formula & symmetry & functional & energy of formation [eV/atom] \\
\hline
Cu₃ZrO₄ & C2/c & r2SCAN meta-GGA & -1.67 \\